## Al8Ni2PtAg3Ir2 (Amm2)
vdW-DF2 results
remark: doubtful: it includes the strain energy of another functional's geometry
energy of mixing ΔE_mix (reference states: IrPt2NiAl4 and IrAg2NiAl4, both in space group I4mm): -12.86 meV atom⁻¹